DFT results

HSE06 on r2SCAN geometries gives an O atom (bonded to 2 In and 1 Ga; 3.19 Å from the defect) at an O vacancy (charge 0; the missing O was bonded to 3 In and 1 Ga; nearest metals In at 1.6 Å, In at 2.2 Å, In at 2.5 Å, Ga at 2.6 Å and Zn at 3.4 Å) in amorphous InGaZnO$_{4}$ with a low mass density of 4.75 g cm⁻³ (remark: such values missed their lab check; a learned potential made the glass) a ¹⁷O quadrupolar coupling constant C_Q of 4.98 MHz.